Computed values

[optB88-vdW on rev-vdW-DF2 geometries] uncoated rutile-phase SnO₂(110), ordered monolayer of the thiol C6HF5S (R-SH → RS* + H*, R = pentafluorophenyl, H* on a surface anion) (remark: not checked against measurements; sensitive to the slab's thickness; a small difference, which magnifies errors): reaction energy per added molecule (on going from 1.86 to 2.33 per nm², negative if favourable) = -1.7 eV, reaction energy per added molecule (on going from 2.33 to 3.11 per nm², negative if favourable) = -1.6 eV